crystal	case	method	remark	result
substrate-free HfO2 film 8 cation layers thick, cut parallel to the (110) plane of the monoclinic P21/c crystal	at +3% biaxial strain, bare	r²SCAN+rVV10	not checked against measurements	surface energy per unit area (mean of both faces, relative to the equally strained crystal) 1.79 J/m²; E_rel (ref. bulk m-phase, P21/c, at zero strain) 628.8 meV per cation; energy of the corresponding bulk at the same strain with respect to unstrained monoclinic (P21/c) bulk 68.6 meV per cation; magnitude of the vacuum-level offset between the two faces 0.00 eV
a free-standing (100) film of 6 cation layers cut from monoclinic (P21/c) ZrO2	at +3% biaxial strain, bare	HSE06 on r²SCAN+rVV10 geometries	not checked against measurements	surface energy per unit area (mean of both faces, relative to the equally strained crystal) 1.51 J/m²; E_rel (ref. bulk m-phase, P21/c, at zero strain) 540.6 meV per cation; energy of the corresponding bulk at the same strain with respect to unstrained monoclinic (P21/c) bulk 78.8 meV per cation; magnitude of the vacuum-level offset between the two faces 0.00 eV
a free-standing (111) film of 3 cation layers cut from monoclinic (P21/c) Hf0.5Zr0.5O2	Hf and Zr in alternate planes, bare	r²SCAN on r²SCAN+rVV10 geometries	not checked against measurements	surface energy per unit area (mean of both faces) 1.39 J/m²; total energy relative to the bulk m-phase (P21/c) 709.6 meV per cation; magnitude of the vacuum-level offset between the two faces 0.01 eV
free-standing (001)-cut membrane of rutile-structured TiO2 (P42/mnm) comprising 10 cationic layers	2×2 cell, with 2 NH3 taken up on each face per 84 Å² cell	r²SCAN on r²SCAN+rVV10 geometries	not checked against measurements	surface energy per unit area (mean of both faces, relative to the crystal and free NH3 at 0 K) 0.98 J/m²; adsorption energy per NH3 relative to the bare film (negative if favorable) -1.185 eV